Calculated properties

Within DFT-r2SCAN, FePt2Cu (P4/mmm) is found to have a K_0 of 221 GPa. the Nb₃Be₃Ga₂(001) surface (Cmcm) was studied in DFT-r2SCAN (remark: on (001), next to Be and Nb), where its final-state energy for H₂O dissociation onto adjacent sites (r2SCAN) equals -2.59 eV. Within DFT-r2SCAN, NiO₂ (Pa3̄) is found to have a volume per atom of 8.9 Å^3/atom. Within DFT-r2SCAN, Ho₄Ni₁₀In₂₁ (C2/m) is found to have a ΔE_f of -0.34 eV atom⁻¹. Within DFT (LDA), Ni₂Te (P3̄m1) is found to have a volume per atom of 16.1 Å^3/atom. Within DFT-HSE06, BiScSe₃ (P2₁/m) is found to have a volume per atom of 28.7 Å^3/atom. Within DFT-r2SCAN, Zn(NO3)2 (Pa-3) is found to have a net spin moment of 0.00 Bohr magnetons per atom. Within a hydrogen-like model (on r²SCAN+rVV10's band mass), In incorporated on the Ge sublattice in Ag₂HgGeTe₂S₂ (C2) (remark: a hydrogen-like estimate) is found to have a defect acceptor level above the valence band edge of 0.04 eV and a deepest defect level measured from the nearest band edge of 0.04 eV. Rh5CdGa4 (P4/mmm) was studied in DFT-r2SCAN, where its density ρ equals 10.69 g/cc, its decomposition energy (negative if stable) equals -2 meV per atom, its crystal binding energy relative to isolated atoms equals 4.62 eV atom⁻¹ and its DOS at E_F equals 0.22 per eV per atom. Within RPBE, the (11-24) surface of CsHgBi (P63/mmc) (remark: relaxed again to a c axis 8% longer than its try's) is found to have an adsorption energy of CO calculated with the RPBE functional of -0.11 eV, an adsorption energy of COOH calculated with the RPBE functional of -0.06 eV and a ΔE_CO* − ΔE_COOH* calculated with RPBE of -0.05 eV. Within r²SCAN+rVV10, the K₂Nb₃Br₉(010) surface (C2/m) is found to have a surface energy of 0.19 J m-2. Within DFT-r2SCAN, Tb2Ti2O5S2 (I4/mmm) is found to have a density ρ of 5.65 g/cc and a decomposition energy (negative if stable) of -39 meV per atom. Within DFT-r2SCAN, Pr₂NiRu (P2₁/m) is found to have a volume per atom of 23.1 Å^3/atom. Ba2Sr(AsO4)2 (R-3m) was studied in DFT-r2SCAN, where its high-frequency dielectric constant ε_∞ (r2SCAN) equals 3.25. Na2SiO3 (Cmc21) was studied in DFT-r2SCAN, where its net spin moment equals 0.00 Bohr magnetons per atom. Within DFT-r2SCAN, the (103) surface of BaAl2Si2 (I4/mmm) is found to have a work function Φ of 3.75 eV.